At the rev-vdW-DF2 level, one Hf atom filling a monovacancy 0.7 Å beneath the Mo(111) surface (remark: this method missed its lab check on pure metals) shows a Hf_Mo defect formation energy with chemical potentials from solid Hf and solid Mo of -0.29 eV and an energy of segregation from the corresponding site 5.2 Å deep to this site (negative if favorable) of -0.13 eV.
According to r2SCAN+rVV10, one Ar atom in vitreous Hf₂Si₂O₅N₂ (at one cell's bottleneck, in a ring of 3 Hf, 1 Si, 3 N and 1 O atoms, centred 2.22 Å from the nearest atom of the undisturbed glass, closest contact Ar to N 2.50 Å, at the transition state) (remark: a learned potential made the glass) has a highest harmonic frequency of the guest (host atoms fixed) of 310 cm-1 and a guest harm. vib. freq. (2nd highest, glass fixed) of 260 cm-1.
At the LC-ωPBE-D3(BJ)/SMD//B3LYP-D4 level, the aqueous oxidation of the Si-Si bond of Si(OH)3-Si(OH)3 (a cluster model of silicon) by peracetic acid (multistep oxidation in 1 M etchant with 3 extra explicit solvent waters) (remark: this method missed its lab check) shows a relative Gibbs energy of the pre-reactive complex (25 °C, separated reactants as zero) of 11.0 kJ mol⁻¹, a relative Gibbs energy of TS1 (Si-O formation, 25 °C, separated reactants taken as zero) of 92.3 kJ mol⁻¹, a Gibbs free energy of the intermediate (adduct) relative to the separated reactants at 25 °C of 75.0 kJ mol⁻¹, a Gibbs energy at 25 °C of the second activated complex (formation of Si–O, scission of Si–Si and O–O, transfer of hydrogen) taking the separated reactants as zero of 97.0 kJ mol⁻¹ and a relative free energy of the product complex (PC) at 25 °C, with the sum of the isolated reactants set to zero of -580.7 kJ mol⁻¹.
At the LC-ωPBE-D3(BJ)/SMD//B3LYP-D4 level, Ge–O bond cleavage in GeH(SiH₃)₂-OH (a cluster model of SiGe) by F⁻ in aqueous solution (associative pathway, 3 additional explicit waters, etchant concentration 1 mol/L) (remark: this method missed its lab check; rough, as its top isn't a saddle) shows a ΔG‡ at 25 °C (maximum rise in G from the reactants or any prior minimum) of 94.0 kJ mol⁻¹ and a log10 of the per-bond transition state theory rate in s⁻¹ at 25 °C in 1 M etchant of -3.7.
According to DFT-r2SCAN, RuSi in #221 (stretched equally in all directions within (111), thickness unconstrained) has a change in volume when biaxially strained by 0.8% of 0.6 %, a change in volume when biaxially strained by 2% of 1.8 % and a change in volume when biaxially strained by 4% of 4.3 %.
At the ωB97M-V//r2SCAN+rVV10 level, the ligand transfer F* + SiBr4 → Br* + SiFBr3, which hands Br to a top Hf atom (originally bonded to 5 F and 3 O) on fluorinated monoclinic HfO2(-111), with 18.3 F per nm² (1.31 nm² cell) (remark: not checked against measurements; the product has a lower form; the starting site has a lower form; the surface is metastable, as it has a lower form) shows a ΔEr from isolated reactants to desorbed products of 1.04 eV and an E_des of the gaseous product of 1.05 eV.
According to RPBE//rev-vdW-DF2, the reaction AlCl3* → AlCl2* + Cl* on Al-terminated θ-CuAl2(001) precovered with 2.2 acac per nm² (1.83 nm² cell, acac: acetylacetonate) (remark: the saddle has no imaginary mode on a rigid slab; the surface itself rearranges; counts from the reactant's rearranged layer; the top may be too high, as its layer is in a higher form than the reactant's; the clean surface's cell may differ in width) has a TS energy shift, covered minus clean surface, gas-referenced of 0.91 eV.
At the DFT-HSE06 level, a complex of a vacancy on the aluminum sublattice and hydrogen in an interstitial position in theta-Al₂O₃ (charge -1, spin 1/2, on the Al site with 4 O at a mean 1.77 Å, about Cs symmetry, nucleus: O with 2 Al at 1.89 to 1.90 Å, with the most spin) shows a Fermi contact hyperfine coupling a_iso of ¹⁷O of -49.1 MHz, a ¹⁷O dipolar hyperfine coupling T (A∥ = a_iso + 2T) of -133 MHz, an eQV_zz/h at the ¹⁷O nucleus of -15.4 MHz, an asymmetry parameter η of 0.24, a Voronoi atomic spin population ρ of 0.899 electrons and a net s-electron spin within the atom's projector augmented-wave sphere of 0.013 electrons.
At the r2SCAN+rVV10 level, the reaction O-Mn(iPr-amd)* + H2O + H2O → O-Mn(OH)* + HiPr-amd + H2O (co-reactant's ligand exchange; following O-H* + Mn(iPr-amd)2 → O-Mn(iPr-amd)* + HiPr-amd; the grafted Mn is bonded to one O and one OH of the surface; iPr-amd = N,N'-diisopropylacetamidinato) on α-cristobalite SiO2(101) with 4.9 single silanols per nm² (1.63 nm² cell) shows a Mn-O bond length of the newly formed bond in the product of 1.86 angstrom.
According to r2SCAN ΔSCF, a complex of boron incorporated on the carbon sublattice and beryllium incorporated on the silicon sublattice in 4H-SiC (4H polytype, charge -1, on the C site with 4 Si at 1.89 Å and the Si site with 4 C at 1.89 to 1.90 Å, atom: Be with 3 C at 1.80 Å, part of the defect) (remark: such values missed their lab check, which had only other elements) has a Be 1s XPS chemical shift vs. Be on the Si site (q = -2) of 1.06 eV.
According to G0W0@ωB97X-D3(BJ)//ωB97X-D3(BJ), gaseous TiCl3(NC4H8) (name: trichloro(pyrrolidino)titanium) (remark: not checked against measurements) has an ionisation energy of occupied level 7, counted from the highest, degenerate levels grouped of 12.6 eV, an ionisation energy of occupied level 8, counted from the highest, degenerate levels grouped of 12.7 eV, an ionisation energy of occupied level 9, counted from the highest, degenerate levels grouped of 13.1 eV, an ionisation energy of occupied level 10, counted from the highest, degenerate levels grouped of 13.2 eV, an ionisation energy of occupied level 11, counted from the highest, degenerate levels grouped of 14.2 eV and an ionisation energy of occupied level 12, counted from the highest, degenerate levels grouped of 14.8 eV.
At the transition-state theory on r2SCAN+rVV10 level, the reaction Ge-H* + Si2Cl6 → Ge-Si(SiCl3)Cl2* + HCl (ligand exchange on a hydrogen-ended surface; SiCl3 = trichlorosilyl) on H-terminated Ge(111) with one H per top-layer Ge atom (1.25 nm² supercell) (remark: not checked against measurements) shows a log10 of the rate constant in s⁻¹ from the adsorbed state at 300 °C of -4.8 and a log10 of the rate constant in s⁻¹ from the adsorbed state at 400 °C of -2.2.
According to transition-state theory on HSE06-D3(BJ)//r2SCAN+rVV10 with a CCSD(T) cluster correction, the etch step (*Si)Si(OH)3 + HF(g) → *SiH + SiF(OH)3(g) (HF breaking the last Si-Si back bond; once the site has reacted with 2 H2O) on Si(110) surface with each topmost Si atom bonded to one H atom (cell area 1.25 nm²) (remark: r2SCAN+rVV10 missed its lab check on barriers) has a log₁₀ of the barrier-crossing rate (s⁻¹ per free site) from the gas phase at 25 °C and 1 Torr of -21.2, a log₁₀ of the barrier-crossing rate (s⁻¹ per free site) from the gas phase at 250 °C and 1 Torr of -11.0, a log₁₀ of the barrier-crossing rate (s⁻¹ per free site) from the gas phase at 600 °C and 1 Torr of -5.5, a log10 of the rate constant in s⁻¹ for reaction from the adsorbed state at 25 °C of -17.8, a log10 of the rate constant in s⁻¹ for reaction from the adsorbed state at 250 °C of -4.9 and a log10 of the rate constant in s⁻¹ for reaction from the adsorbed state at 600 °C of 2.0.
According to DFT-PBEsol, P42/nmc-phase HfO₂ whose cation sites are 12.5% Gd and whose O sites are 3.12% vacant, the vacancies compensating the dopant (εxx = εyy = 0% referred to the polar phase's (111) plane, this phase's own lowest-energy orientation, one SQS realization, Hf₂₈Gd₄O₆₂) (remark: the same calculation in r2SCAN+rVV10 missed its lab check; the tetragonal cell is distorted, and is tetragonal only on average) has a one third of the trace of the static dielectric tensor at fixed strain of 33.9, a static εzz at fixed strain, z along the film normal and the fourfold axis at about 55° to z of 27.8, a lowest principal low-frequency permittivity at constant strain, electronic plus ionic of 27.4, an ε2^S (static, ε1^S ≤ ε2^S ≤ ε3^S, principal values) of 30.2 and a largest principal static dielectric constant at fixed strain of 44.1.
According to harmonic transition-state theory on optB88-vdW//rev-vdW-DF2, the reaction HCOOH* → HCOO* + H* on Ru(0001) precovered with 1.3 dmpd per nm² (1.59 nm² cell, dmpd: 2,4-dimethylpentadienyl) (remark: the same calculation in rev-vdW-DF2 missed its lab check on clean surfaces' barriers; any barrier to entering the layer is left out) has a log10 of the reactive sticking coefficient at 300 °C, neglecting site blocking by the layer of 0.0.
According to r2SCAN+rVV10 on rev-vdW-DF2 geometries, an ordered monolayer of the carboxylic acid C12H22O2 (R-COOH → RCOO* + H*, R = undec-10-enyl, H* on a surface anion) on bare anatase TiO2(101) (5.17 molecules per nm², 2 per cell) (remark: not checked against measurements) has a ΔE_rxn per molecule (vs uncoated surface + gas, negative if favourable) of -2.13 eV.
At the CCSD(T)//ωB97X-D3(BJ) level, gaseous NbCl5(PH3) (name: pentachloro(phosphine)niobium) (remark: not checked against measurements; DFT may falsely share the charge between the ion's pieces) shows an adiabatic ionisation potential (AIP) for forming the cation as weakly bound fragments of 9.38 eV.
According to ωB97M-V/C-PCM//B3LYP-D4, the aqueous cleavage of the Si-O bond of SiH2(SiH3)-OH (a cluster model of silicon) by acid hydrolysis with H3O⁺ (3 further explicit waters, etchant at 1 mol/L, associative path) (remark: this method missed its lab check; the change with temperature is unreliable; probably too high, as the hydronium must stay beside the bond) has a log10 of the per-bond transition state theory rate in s⁻¹ at 80 °C in 1 M etchant of 4.8 and a log10 of the per-bond transition state theory rate in s⁻¹ at 160 °C in 1 M etchant of 4.7.
According to ωB97M-V//ωB97X-D3(BJ), gaseous Fe(dmbd)(CO)3⁺ (doublet, cation of: tricarbonyl(2,3-dimethylbutadiene)iron) has an electronic energy of the S = 3/2 state relative to the S = 1/2 state of 0.47 eV.
According to DD-r2SCAN, an aluminum–nitrogen divacancy in AlN (spin state with total moment 0 μB for defect charge 0 and 1 μB for defect charge -1) (remark: a lower electronic state was found; other motions may carry the capture; such barriers missed their lab check, and real ones can be far lower) has an Eb (Marcus), hole capture, q = -1 of 0.38 eV.
According to rev-vdW-DF2//r2SCAN+rVV10, the reaction In(CH3)2* → InCH3* + CH3(g) (desorption of a radical) at a surface Sb atom on otherwise clean GaSb(110) (1.58 nm² cell) (remark: not checked against measurements) has a desorption reaction energy of 1.94 eV.
At the RPBE//rev-vdW-DF2 level, SiHCl₂* on Si-terminated RhSi(011) (MnP prototype, b < a < c) at a preadsorbed Cl coverage of 8.8 nm⁻² (supercell area of 1.58 nm²) (remark: the same calculation in rev-vdW-DF2 missed its lab check on clean surfaces; the layer rearranges into a higher form than its reference, and a lower one may exist; an adsorbed state may be short-lived) shows a formation energy w.r.t. HCl(g) + SiH₄(g) + H₂(g) of 0.00 eV and a change in adsorption energy relative to the clean surface (positive = weaker binding) of 2.01 eV.
According to DFT-r2SCAN, interstitial H near the interface of Si2N2O on Si(001) (0.5 Å into the Si from interface 1, bonded to 1 Si at charge +1, bonded to 1 Si at charge -1, Fermi level at the VBM of Si, against H2 molecules) (remark: one site in one model; not checked against measurements) has a ΔEf, charge state 0 of 0.88 eV.
According to LAK on r2SCAN geometries, a Ga atom (bonded to 5 O; 3.46 Å from the defect) at an O vacancy holding one H (charge +1; as H on metal; the missing O was bonded to 3 In and 1 Ga; nearest metals In at 2.1 Å, In at 2.3 Å, In at 2.3 Å, Ga at 2.4 Å and Ga at 3.7 Å) in amorphous oxide with a metal composition of In:Ga:Zn = 3:2:1 (remark: such values missed their lab check; a learned potential made the glass) has a C_Q(⁷¹Ga) of -28.2 MHz.
According to CCSD(T)//ωB97X-D3(BJ), the gas-phase insertion pathway from SnCl₂ + SiF₂ to Sn(SiClF₂)Cl has an enthalpy of reaction at 298 K of -92.3 kJ mol⁻¹.
According to ωB97M-V/C-PCM//B3LYP-D4, the attack of aqueous HCl that severs the Zn–O bond of Zn(OH)(H₂O)₂–OSn(OH)₃ (a molecular model of indium, gallium, zinc or tin oxides such as IGZO or ITO) (3 additional explicit water molecules, 1 M preassociated etchant, incoming ligand binds to the metal first) (remark: this method missed its lab check; the metal has fewer neighbors than in many solids, so may react far more easily than its film; the metal may hold too few waters; ωB97M-V's barriers on metals are below measured ones; forms with a further bridge, which can be much lower, were left out) has a ΔG‡ at 25 °C (maximum rise in G from the reactants or any prior minimum) of 29.7 kJ mol⁻¹ and a common logarithm of the transition-state theory (TST) rate per bond per second with 1 molar pre-associated etchant at 25 °C of 7.6.
At the DFT-HSE06 level, tin incorporated on the sulfur sublattice in cubic ZnS (remark: the host's gap may be too narrow) shows a (+4/+3) transition level above the valence band of 0.62 eV, a (+4/+3) transition level below the conduction band of 2.76 eV, a (+3/+1) transition level above the valence band of 0.67 eV, a (+3/+1) transition level below the conduction band of 2.70 eV, a (+1/0) donor level above the valence band of 1.67 eV and a (+1/0) donor level below the conduction band of 1.71 eV.
At the r2SCAN + one-dimensional multiphonon theory with HSE06 coupling level, a complex of nitrogen incorporated on the oxygen sublattice and antisite zinc on the gallium sublattice in InGaZnO₄ in #10 (ordered-cation cell, O site, neighbours 2 Ga + 2 Zn, d_avg = 1.99 Å, M = 2 μB (q = +2), M = 1 μB (q = +1), metastable at q = +1) (remark: one charge is never the lowest (negative U); from an extrapolated curve; other routes probably dominate; such values missed their lab check badly, and real capture can be far faster) shows a direct MPE electron capture cross section at room temperature (initial charge +2) of 6e-17 cm².
At the DFT-r2SCAN level, a complex of titanium incorporated on the zirconium sublattice and yttrium incorporated on the zirconium sublattice in monoclinic ZrO₂ in #14 (lowest-energy configuration for each charge state) (remark: the pair may not be bound; not checked against measurements) shows a (-1/-2) double acceptor level above the valence band of 3.61 eV, a pressure coefficient of ε(-1/-2) − EV of 21 meV/GPa and a ∂(E_CBM − ε(-1/-2))/∂P of -20 meV/GPa.
According to LDA + Kubo-Greenwood on PBEsol geometries, a random distribution of F on the Ir sublattice of IrAl in #221 (concentration 12% on the iridium sublattice, 6.1 per 100 sites overall, frozen ions, orientationally averaged) (remark: spin-orbit coupling, which is left out, would probably raise it; many defects may have changed form on relaxing; not fully relaxed) has a residual (zero-temperature) resistivity of 141 μΩ·cm and a residual electrical resistivity normalized by defect concentration of 23 μΩ cm per % of sites.
At the DFT-HSE06 level, P on Si's site near the interface of SiO2 on Si(001) (model 3) (0.3 angstroms inside the silicon from interface 1) (remark: one site in one model; this method missed its lab check) shows an ε(+1/0) − E_VBM, Si of 1.08 eV.
According to binary-encounter-Bethe (BEB) theory on G0W0 levels//ωB97X-D3(BJ), gaseous mmp (name: 1-methoxy-2-methyl-2-propoxyl radical) (remark: this method missed its lab check) has a σ_max (total electron-impact ionization) of 17.3 Å².